Simulation summary

When Li2 P1 Rb1 S2 Se2 [Fmm2] is calculated with r2SCAN+D4, the static dielectric constant is 7.

When Ni3 Ru1 Y2 [R-3m] is calculated with PET-OMat-S (machine-learned potential), the bulk modulus is 126 GPa.

We ran PBEsol on B3 In1 N4 [P-43m] and found that its shear modulus (Hill average) is 150.3 GPa, its Young's modulus (Hill average) is 382.0 GPa, its elastic constant C11 is 457.2 GPa, its elastic constant C12 is 187.6 GPa and its elastic constant C44 is 161.7 GPa.

When Ag1 Au3 [Cmmm] is calculated with WC, the density of states within about 0.2 eV of the Fermi level is 0.302 states/eV per atom and the mean Fermi velocity is 11.62 10⁵ m/s.

When K1 Na2 Sb1 [Fm-3m] is calculated with r2SCAN, the volume is 29 Å³ per atom.

When Ru1 Y2 Zn2 [I4/mmm] (on the lattice of Sc2RuZn2) is calculated with PBEsol, the resistivity times mean free path, ρλ (along c) is 9.820 10⁻¹⁶ Ω m².

We ran DD-RSH-CAM+SOC on SrIn2P2 [P63/mmc] and found that its calculated smallest direct gap is 0.905 eV.

When Ga1 H1 O3 Sr2 [I4mm] is calculated with MACE-MPA-0 (machine-learned potential), the lowest optical phonon at the zone centre (negative if imaginary) is 98.53 cm⁻¹.